Calculated properties

Q: What does ωB97X-D3(BJ) give for gaseous Cu(O2CH)2⁺ (singlet, cation of: bis(formato)copper)?
A: The centre-to-ligand Cu–O distance is 1.864 Å, the smallest angle subtended at copper by two bonded oxygen atoms is 69 deg and the largest O–Cu–O bond angle is 180 deg.

Q: What does PBE0-D3(BJ) give for gaseous Cu(acac)(vtms) (acac: acetylacetonato, vtms: vinyltrimethylsilane)?
A: The r(Cu-O) between the central atom and the ligand is 1.919 Å, the shortest Cu-C distance, centre to ligand is 1.965 Å, the d$_{max}$(Cu-C), center to ligand is 1.974 Å, the q(Cu) of the central atom, IAO is 0.94 e and the central-atom Cu charge from Bader charge analysis is 0.78 e.

Q: What does ωB97X-D3(BJ) give for gaseous Cu(acac)⁺ (doublet, cation of: (acetylacetonato)copper)?
A: The centre-to-ligand Cu–O distance is 1.807 Å and the O–Cu–O valence angle is 103 deg.

Q: What does ωB97X-D3(BJ) give for gaseous Cu(O2CH)⁺ (doublet, cation of: (formato)copper)?
A: The centre-to-ligand Cu–O distance is 1.925 Å and the O–Cu–O valence angle is 67 deg.

Q: What does PBE0-D3(BJ) give for gaseous CuO?
A: The d(Cu-O), central atom to ligand is 1.724 Å, the partial charge on the central Cu from intrinsic atomic orbitals is 0.66 e and the central-atom Cu net charge from Bader charge analysis is 0.60 e.

Q: What does PBE0-D3(BJ) give for gaseous Cu(acac)(CNMe) (CNMe: methyl isocyanide, acac: acetylacetonato)?
A: The r(Cu-O) between the central atom and the ligand is 1.949 Å, the r(Cu-C) between the central atom and the ligand is 1.789 Å, the q(Cu) of the central atom, IAO is 0.79 e and the central-atom Cu charge from Bader charge analysis is 0.74 e.

Q: What does ωB97X-D3(BJ) give for gaseous CuO⁻ (singlet, anion of: copper monoxide)?
A: The Cu–O interatomic distance is 1.688 Å.